First-principles data

According to r2SCAN meta-GGA, CdZn₄O₅ [I4̄m2] has a shear modulus μ of 32 GPa and a Young's modulus (Y) of 90 GPa.
At the r2SCAN meta-GGA level, ZnAl10O16 [Cm] shows a shear modulus μ of 114 GPa and a Young's modulus (Y) of 290 GPa.
At the r2SCAN+rVV10 level, RbLiMoO₄ [Cc] shows a shear modulus μ of 14 GPa and a Young's modulus (Y) of 36 GPa.
According to r2SCAN meta-GGA, In2SbP [I-42d] has a shear modulus μ of 28 GPa and a Young's modulus (Y) of 71 GPa.
At the r2SCAN meta-GGA level, Ag16Cu8OsO4(PO4)7 [P1] shows a shear modulus μ of 20 GPa and a Young's modulus (Y) of 55 GPa.
According to r2SCAN meta-GGA, MgZrN₂ [P6₃/mmc] has a shear modulus μ of 63 GPa and a Young's modulus (Y) of 170 GPa.
At the r2SCAN meta-GGA level, ZrNiAu [Pnma] shows a shear modulus μ of 50 GPa and a Young's modulus (Y) of 136 GPa.
At the r2SCAN+rVV10 level, HgCdSe2 [I-42d] shows a shear modulus μ of 13 GPa and a Young's modulus (Y) of 37 GPa.